## CH3CH2OH(a) → CH3CHOH(a) + H(a) on Ru(0001) precovered with 0.6 p-cymene/nm², 1.59 nm² cell, cymene: p-cymene
r2SCAN+rVV10//rev-vdW-DF2 results
remark: the same calculation in rev-vdW-DF2 missed its lab check on clean surfaces' barriers; any barrier to entering the layer is left out
transition-state energy relative to the gas-phase reactant: -0.27 eV